Computed values

With r2SCAN+rVV10, we obtain for the band of the C-C stretch of CH3 bonded to C (the lower in wavenumber of 2 such; 2 modes per cell) at the reacting site before the step O-SiH2(NEt2)* + H2O → O-SiH2(OH)* + HNEt2 (earlier: SiH2(NEt2)2 binds at O-H and loses NEt2 as HNEt2) on a-InGaZnO4 surface at a coverage of 6.9 OH/nm² (1.2 nm² surface cell) (remark: such values missed their lab check in r2SCAN+rVV10; one small patch, and a learned potential made the glass) a lowest harmonic normal-mode frequency within the band of 929 cm^-1, an ω_harm (highest mode of the band) of 939 cm^-1, a harmonic vibrational frequency for an electric field normal to the surface of 933 cm^-1 and a harmonic IR band position for light polarized parallel to the surface of 938 cm^-1. With PBEsol on HSE06 geometries, we obtain for an iron-on-yttrium substitution (Fe_Y) in C-type yttrium oxide (charge -2, spin 3/2, on the Y site with 6 O at a mean 2.28 Å, about C1 symmetry, nucleus: Y with 6 O at 2.23 to 2.35 Å, 3.27 Å from the atom with the most spin) (remark: hardly checked against measurements for such a metal; the isotropic part lacks core polarization) a ⁸⁹Y isotropic hyperfine coupling constant of 4.70 MHz and a ⁸⁹Y uniaxial hyperfine constant (A∥ − a_iso)/2 of 0.18 MHz. With ωB97M-V/SMD//B3LYP-D4, we obtain for the cleavage of the Si–Si bond in the Si cluster model SiH(OH)2-SiH3 by aqueous NH2O⁻ (associative pathway, 3 additional explicit waters, etchant concentration 1 mol/L) (remark: this method missed its lab check) a reactant-complex free energy at 25 °C, referenced to the free reactants of -26.5 kJ/mol, a Gibbs energy of activation Δ‡G for TS1 measured from the isolated reactants (formation of the Si-O bond, 25 °C) of 5.5 kJ/mol, a free energy of intermediate 1 (adduct) at 25 °C with respect to the separated reactants of -8.9 kJ/mol, a ΔG‡ of TS2 (Si–Si scission, 25 °C) measured from the separated reactants of 2.0 kJ/mol, a ΔG of the second intermediate vs. separated reactants (bond broken, new group bound to the center, 25 °C) of -20.9 kJ/mol and a free energy of the H-transfer transition state TS3 relative to the isolated reactants at 25 °C of -20.0 kJ/mol. Calculations on GaN with dual cation substitution by Li (4.17%) and Ta (4.17%) in the layered-hexagonal (h-BN-type) phase, layers held planar (σ = 0, single SQS configuration, Ga44Li2Ta2N48) with HSE06 on r2SCAN+rVV10 geometries (remark: this method missed its lab check) yield a calculated bandgap (counting any defect levels) of 2.56 eV. With HSE06, we obtain for a silicon–hydrogen defect pair (Si_Hf–H_i) in ferroelectric orthorhombic hafnium oxide (charge 0, spin 1/2, about C1 symmetry, nucleus: O with 1 Si at 1.64 Å and 2 Hf at 2.19 to 2.21 Å, 1.64 Å from the atom with the most spin) (remark: this charge is never the stable one; the electron may be partly the host's own) a principal component of A(¹⁷O) with the smallest absolute value of -45.2 MHz, a ¹⁷O principal hyperfine coupling constant (middle by magnitude) of -46.1 MHz, a principal component of A(¹⁷O) with the largest absolute value of -83.6 MHz and an A_iso^core(¹⁷O) of 9.38 MHz. Calculations on a V_As defect in the vicinity of the interface between Al2O3 and the In-terminated (001) surface of InAs (at 2.0 Å into InAs off interface 1, the cation-terminated InAs (001) upper face bordering Al2O3, with bonds to 4 In) with TASK (remark: one site in one model; a metastable level in HSE06; includes a wider rearrangement of the stack; the defect moves or rebonds away from this site; not converged with the cell's size; the same calculation in HSE06 missed its lab check) yield an energy of the +3/+2 transition level relative to the valence-band edge of InAs of 0.27 eV. With LAK on r2SCAN geometries, we obtain for an In atom (with a share of the trapped electrons; neighbours O at 2.23, 2.27, 2.32, 2.35 and 2.39 Å; nearest metal In at 2.86 Å; 1.78 Å from the defect) at an O vacancy with one H 3.2 Å away (charge -1; as H on metal; the missing O was bonded to 4 In; the metals nearest to the vacant site are In at 1.8 Å, In at 1.8 Å, In at 2.4 Å, In at 3.8 Å and In at 3.8 Å) in a-InGaO (In:Ga = 3:1) (remark: such values missed their lab check, which had only other elements; a learned potential made the glass; metals trap two of the electrons, and in HSE06 such forms are almost never as stable as charge +1) a ¹¹⁵In nuclear quadrupole coupling constant (C_Q) of -172 MHz and an EFG tensor asymmetry of 0.68. Calculations on a fluorine–scandium defect pair (F_O–Sc_Zr) in monoclinic zirconia (charge +1, spin 1/2, on the O site with 3 Zr at a mean 2.09 Å, about C1 symmetry, nucleus: O with 3 Zr at 2.05 to 2.17 Å, 2.74 Å from the atom with the most spin) with HSE06 yield an isotropic part of the ¹⁷O hyperfine tensor of -6.02 MHz, a ¹⁷O anisotropic HFCC A_aniso (A∥ = A_iso + 2A_aniso) of -6.97 MHz, an oxygen-17 quadrupole coupling constant (QCC) of 0.73 MHz, an asymmetry parameter of the electric-field-gradient (EFG) tensor of 0.48, a site spin magnetisation (Voronoi-cell integration) of 0.039 electrons and a Ns↑ − Ns↓ in the atom's PAW sphere of 0.001 electrons.